According to r2SCAN+U, KFeB4O6F3 [P21/c, #14] has a mh* along c of 19 m_0.
According to r2SCAN+rVV10, K2PbZrTe4 [P2/m, #10] has an effective mass of holes at 4° to the a-axis of 0.26 m_0, a mh* (∥ b) of 0.41 m_0 and a hole effective mass mh* at 4° from the (001) normal of 2.3 m_0.
At the r2SCAN+U+rVV10 level, FeGaCl5 [C2/c, #15] shows a mh* (∥ b) of 8.9 m_0 and a hole effective mass along [100] of 17 m_0.
At the r2SCAN+U level, CuCoGaF6 [P-31c, #163] shows an ab-plane hole mass of 20 m_0 and a mh* along c of 13 m_0.
According to r2SCAN+rVV10, ScUSe4 [P2/m, #10] has a hole effective mass mh* at 20° from the (001) normal of 0.67 m_0, a mh* (∥ b) of 1.2 m_0 and an effective mass of holes at 20° to the a-axis of 3.2 m_0.
At the r²SCAN level, Rb3AgF4 [Pmn21, #31] shows a mh* along c of 4.1 m_0, a mh* (∥ b) of 4.2 m_0 and a hole effective mass along [100] of 17 m_0.
According to r²SCAN, alpha-rhombohedral boron has an ab-plane hole mass of 0.20 m_0 and a mh* along c of 2.2 m_0. In the lab, B (β-rhombohedral, R-3m) shows a hole mass of 1.8 m_e.
At the r2SCAN+U level, Tl2NiCl3F [Immm, #71] shows a mh* (∥ b) of 0.42 m_0 and a hole effective mass along [100] of 0.58 m_0.